## ThCd₃, slab cut parallel to the (0001) plane, ~10 Å thick, outermost Cd replaced by Zn
GGA-PBEsol results
remark: doubtful
density of states within about 0.2 eV of the Fermi energy: 0.629 states/eV per atom

## rock-salt rubidium fluoride
PBEsol+D3(BJ) results
E_f: -2.96 eV per atom
observed: formation enthalpy -553.1 kJ/mol (298 K)

## BaSnTi₂O₆ [I4mm]
GGA-PBE results
remark: doubtful
harmonic mean of the directional hole effective masses: 1.167 m_e

## TaNbP₂ [Cm]
DFT-LDA results
cell volume per atom: 15.2 Å³/atom

## cubic scandium mononitride
HSE results
calculated direct band gap: 1.959 eV
observed: smallest direct gap 2.1 eV (rock-salt)

## FeCoTe₂ [P-4m2], ultrathin sheet, 1 monolayer
DFT-LDA results
remark: doubtful: it includes the strain energy of another functional's geometry
E_f: 0.09 eV per atom

## NaLiBi₂O₆ [R32]
HSE06@PBE results
calculated energy band gap: 1.52 eV

## Sc₃Y₂N₅ [I4/mmm]
GGA-PBE results
cell volume per atom: 12.9 Å³/atom

## C₃Si₃N₈ [Pm], neutral silicon antisite on the carbon site (Si_C) (site 1 of 3), 42-atom simulation cell, with respect to the elemental phases
PBE+D4 results
remark: doubtful: it includes the strain energy of another functional's geometry
formation enthalpy: -4.15 eV

## W2MoSi6 [C222]
GGA-PBEsol results
remark: doubtful
arithmetic mean of the Voigt and Reuss shear moduli: 158.5 GPa
Young's modulus (Voigt–Reuss–Hill average): 386.8 GPa
Poisson's ratio (Voigt–Reuss–Hill average): 0.220
longitudinal wave speed c_L in a polycrystal: 7.104 km s⁻¹
v_t (polycrystal): 4.256 km s⁻¹
Debye temperature from elastic constants: 591.3 K

## Ag5Pb2O6 [P-31m], neutral O vacancy, 26-atom cell
GGA-PBEsol results
density of states within about 0.4 eV of the Fermi energy: 0.187 states/eV per atom

## Cs₂PtCl₃I₃ [R3m]
GGA-PBE results
harmonic mean of the directional hole effective masses: 1.267 m_e